Calculated properties

We ran r2SCAN+rVV10 on a polar o-phase (Pca21) Hf₀.₅Zr₀.₅O₂ (111) film with 5 layers of metal ions and vacuum on both sides (polar c axis, alternating Hf/Zr planes, 4 × (O → 2 F) per 45 Å² surface cell on each side) (remark: the same calculation in HSE06 missed its lab check; the k-mesh can miss a band edge) and found that its ionization energy from the bulk VBM at the positive polar surface is 8.66 eV and its bulk-based ionization potential (IP) of the negative polar face is 9.35 eV.
We ran r2SCAN+rVV10 on a slab model of the antipolar orthorhombic Pbca HfO₂ (100) surface (free-standing, 12 cation layers) (10.0 x 5.2 x 5.0 Å reference cell for hkl, uncovered surfaces) (remark: the same calculation in HSE06 missed its lab check; the k-mesh can miss a band edge) and found that its mean bulk-based ionization potential (IP) of the top and bottom surfaces is 7.93 eV.
When a vacuum-separated ZrO₂ (010) slab containing 6 cation layers and constructed from the monoclinic structure (space group P21/c) (after adsorption of 4 H₂O per 27 Å² on each of the two surfaces) is calculated with r2SCAN+rVV10 (remark: not checked against measurements; some molecules are loosely bound and turn easily; sensitive to the arrangement of H; the k-mesh can miss a band edge), the ionisation energy I (mean of top and bottom faces) is 6.93 eV, the mean of the top- and bottom-surface EAs is 2.65 eV and the calculated band gap (counting any surface states) is 4.3 eV.